Simulation summary

r²SCAN predicts that L11 PdPt (R3̄m, #166) has an e-ph resistivity at 300 K (I ∥ ab) of 9.608 μΩ cm, a phonon-limited resistivity along the c axis at 300 K of 10.62 μΩ cm, an e-ph coupling constant of 0.448 and a mean free path of electrons at 300 K of 6.661 nm. GGA-PBEsol gives Ta3Mo3Sb2 (R32) (on the lattice of V3Mo3Sb2) an e-ph resistivity at 300 K (I ∥ ab) of 17.83 μΩ cm, a phonon-limited resistivity along the c axis at 300 K of 17.38 μΩ cm, an e-ph coupling constant of 0.375 and a mean free path of electrons at 300 K of 6.910 nm.